## Ba<sub>4</sub>Ga<sub>2</sub>O<sub>7</sub> in #14, single Ba ↔ Ga site swap, charge: 0
r2SCAN meta-GGA results
remark: ends as another defect, in which an exchanged atom lies far from the site that it was given
close anti-site pair energy: 2.78 eV

## AgAuCl4 in C2/c, self-trapped electron
r2SCAN+rVV10 results
self-trapping energy E<sub>ST</sub>: 0.12 eV
level position below the CBM: 0.57 eV
lattice distortion energy: 0.45 eV
hopping energy barrier E<sub>hop</sub>: 0.12 eV